{"compound": "Mn1 V2", "space_group": "No. 139", "method": "HISS", "remark": "without LO-TO splitting", "highest-frequency Γ mode without LO–TO splitting [1/cm]": 426}